{"compound": "Rh1 Sb1 Sn1", "space_group": "P2₁/c", "method": "r2SCAN meta-GGA", "Rh–Sb nearest-neighbor distance [Å]": 2.64, "Rh–Sn nearest-neighbor distance [Å]": 2.66}
{"compound": "Mg1 Zr8", "space_group": "I4/mmm", "method": "r2SCAN meta-GGA", "nearest-neighbour Zr–Zr distance [Å]": 3.12, "Mg–Zr nearest-neighbor distance [Å]": 3.20}